VIr [Cmmm] | r2SCAN | colour CIELAB (L*) 83 | colour CIELAB (a*) -1 | colour CIELAB (b*) -1 | colour CIELAB (C*) 1
ScPd6Cu5 [Cmmm] | r2SCAN | interband ε2 (0.5 eV) 27 | interband ε2 (0.75 eV) 38 | interband ε2 (1 eV) 33 | interband ε2 (1.25 eV) 36 | interband ε2 (1.5 eV) 33 | interband ε2 (2 eV) 22
Pd2InBi [P4/mmm] | r2SCAN | volume 19.5 Å³ per atom
CsNa2TlF6 [R3] | r2SCAN | mean Bader basin volume (Cs) 33.6 Å³ | mean Bader basin volume (Na) 8.5 Å³ | mean Bader basin volume (Tl) 16.1 Å³ | mean Bader basin volume (F) 17.0 Å³